BaCu (R-3m), (11-20) surface, 4.4 Å film | DFT-PBEsol | surface energy γ 0.6 J m-2
Pt4Au5 (I4/mmm), (110) surface, 18.1 Å film | DFT-PBEsol | surface energy γ 1.9 J m-2